gaseous trimethoxy(propyl)silane (Si(nPr)(OMe)3), Si atom (bonded to 3 O and C), isolated molecule / RPBE ΔSCF on r²SCAN+rVV10 geometries / core-level Si 2p3/2 binding energy (from the vacuum level, calibrated to one measured line): 106.97 eV / core-level Si 2p3/2 binding-energy shift (relative to Si bonded to 4 H in gaseous SiH4): -0.13 eV
alpha-Al2O3, As_Al, charge +1, spin 1/2, about C3 symmetry, nucleus: Al with 6 O at 1.85 to 1.97 Å, 3.54 Å from the atom with the most spin, mean of 3 alike / DD-PBE0 on HSE06 geometries (remark: this charge is never the stable one; the isotropic part lacks core polarization) / isotropic ²⁷Al hyperfine coupling a: 2.72 MHz / axial ²⁷Al hyperfine coupling b (A∥ = a + 2b): 0.60 MHz